Calculated properties

[r2SCAN+rVV10] Pb5V3O12Cl (P63/m): magnetization M = 0.00 μB per atom
[r²SCAN] bismuth magnesium vanadium oxide (BiMgVO5) (No. 14): magnetization M = 0.00 μB per atom